Computed values

Within MACE-MPA-0 (machine-learned potential), tetragonal CoMo4Ti5 in P4/mmm is found to have a formation enthalpy of -0.13 eV atom⁻¹. Within DFT (LDA), tetragonal Al4Cu3Ru in P4/mmm (remark: doubtful: it includes the strain energy of another functional's geometry) is found to have a formation enthalpy of -0.35 eV atom⁻¹. tetragonal NbZr2HfO8 in I4/mmm was studied in AM05 (remark: doubtful: it includes the strain energy of another functional's geometry), where its formation enthalpy equals -3.20 eV atom⁻¹. tetragonal Sn3In in I-42d was studied in DFT-r2SCAN, where its formation enthalpy equals 0.09 eV atom⁻¹. Within rMS-RPBEl, orthorhombic GaZnLa in Ima2 (remark: doubtful: it includes the strain energy of another functional's geometry) is found to have a formation enthalpy of -0.57 eV atom⁻¹. monoclinic InLuCl6 in C2/c was studied in MACE-MPA-0+D3(BJ) (machine-learned potential), where its formation enthalpy equals -1.92 eV atom⁻¹. cubic FeRhMnHf in F-43m was studied in RPA@PBEsol (remark: doubtful: it includes the strain energy of another functional's geometry), where its formation enthalpy equals -0.33 eV atom⁻¹. cubic In2Sc6N in Fm-3m was studied in DFT (LDA) (remark: doubtful: it includes the strain energy of another functional's geometry), where its formation enthalpy equals -0.87 eV atom⁻¹. SnGe12Si3 in Pm was studied in DFT-PBEsol, where its formation enthalpy equals 0.03 eV atom⁻¹. Within DFT-HSE06, rhombohedral SnCdPb2Te4 in R3m is found to have a formation enthalpy of -0.40 eV atom⁻¹. Hg2Mg2S3Te in P4mm was studied in DFT-r2SCAN, where its formation enthalpy equals -0.75 eV atom⁻¹. As measured, Al2SiO5 (sillimanite, Pnma) has a formation enthalpy of -3.35 eV/atom (298.15 K). Within MACE-MPA-0 (machine-learned potential), Al2SiO5 in Cmcm is found to have a formation enthalpy of -3.00 eV atom⁻¹. Within GAM, hexagonal Cu2ScLuSi2 in P-6m2 (remark: doubtful: it includes the strain energy of another functional's geometry) is found to have a formation enthalpy of -0.45 eV atom⁻¹. Within DFT-r2SCAN, ZnAl4As4Te in R3m is found to have a formation enthalpy of -0.59 eV atom⁻¹. Sc3As2Bi in P63/mmc was studied in DFT-PBEsol, where its formation enthalpy equals -1.19 eV atom⁻¹. tetragonal Pt9FeCr2 in P4/mmm was studied in r2SCAN+rVV10 (remark: doubtful: it includes the strain energy of another functional's geometry), where its formation enthalpy equals -0.32 eV atom⁻¹.